Computed values

Formula; Space group; System; Functional; Remark; Result
Cs₂NaZnF₆; Fm3̄m; -; HSE06; doubtful: the average over energy may be far from the value at the Fermi level itself, and can even change the other way; near-Fermi-level density of states (DOS, window half-width ≈ 0.2 eV) 0.850 states/eV per atom
Cd2Au3Si; R-3m; -; LDA; -; near-Fermi-level density of states (DOS, window half-width ≈ 0.2 eV) 0.383 states/eV per atom
hcp iron; P6₃/mmc; +2.25% [0001]/[11̄00] shear strain; vdW-DF-cx; -; "near-Fermi-level density of states (DOS, window half-width ≈ 0.2 eV) 1.224 states/eV per atom; Fermi velocity averaged over the Fermi surface 3.686 10⁵ m/s; energy relative to the unstrained structure 2.812 meV atom⁻¹; shear stress component 4.036 GPa"
PtCo₂Si₂; P4/mbm; -; r2SCAN+rVV10; -; near-Fermi-level density of states (DOS, window half-width ≈ 0.2 eV) 0.561 states/eV per atom
TiTaNi₂Si₂; Amm2; -; rVV10; -; near-Fermi-level density of states (DOS, window half-width ≈ 0.2 eV) 0.647 states/eV per atom
ScZrP₂; P4/mmm; -; r²SCAN; -; "near-Fermi-level density of states (DOS, window half-width ≈ 0.2 eV) 0.334 states/eV per atom; Fermi velocity averaged over the Fermi surface 7.280 10⁵ m/s; isotropically averaged Drude plasma energy 5.291 eV; ab-plane unscreened plasma frequency 5.194 eV; unscreened plasma frequency along c 5.480 eV; mean ρ0 × λ over crystal directions 14.08 10⁻¹⁶ Ω m²"
Mo₅Ru; P4/mmm; cell parameters taken from Ta₅Ru; HSE03; -; near-Fermi-level density of states (DOS, window half-width ≈ 0.2 eV) 0.837 states/eV per atom
Mo3Cr5; P4/mmm; -; WC; doubtful; near-Fermi-level density of states (DOS, window half-width ≈ 0.2 eV) 0.692 states/eV per atom
BaLaCuO₄; I4mm; under biaxial strain of +1% in the (001) plane; HLE17; -; near-Fermi-level density of states (DOS, window half-width ≈ 0.2 eV) 0.286 states/eV per atom
Hf₃Se₂; I4/mmm; +1.5% axial strain in the [110] direction; r2SCAN-L; -; near-Fermi-level density of states (DOS, window half-width ≈ 0.2 eV) 0.316 states/eV per atom
WNb; P21/m; on the lattice of TaNb; LDA; -; "near-Fermi-level density of states (DOS, window half-width ≈ 0.2 eV) 0.784 states/eV per atom; Fermi velocity averaged over the Fermi surface 5.424 10⁵ m/s"
InGaB₂P₃Sb; Cm; -; PBEsol; -; near-Fermi-level density of states (DOS, window half-width ≈ 0.2 eV) 0.193 states/eV per atom
AgSn₂; Fm3̄m; under biaxial strain of -0.8% in the (111) plane; r²SCAN; doubtful; "near-Fermi-level density of states (DOS, window half-width ≈ 0.2 eV) 0.485 states/eV per atom; Fermi velocity averaged over the Fermi surface 10.74 10⁵ m/s"
ZrAg₅; P4/mmm; -; HSE06; -; near-Fermi-level density of states (DOS, window half-width ≈ 0.2 eV) 0.468 states/eV per atom
Ta₂Ti₂CN₃; P3m1; -; HSE06; -; "near-Fermi-level density of states (DOS, window half-width ≈ 0.2 eV) 0.216 states/eV per atom; spin polarization around the Fermi energy 52.99 %; largest single-site spin moment (m_max) 0.614 μ_B"
CuBi₂CrO₆; C2/m; -; optB88-vdW; -; "near-Fermi-level density of states (DOS, window half-width ≈ 0.2 eV) 0.530 states/eV per atom; spin polarization around the Fermi energy 29.54 %; largest single-site spin moment (m_max) 1.975 μ_B"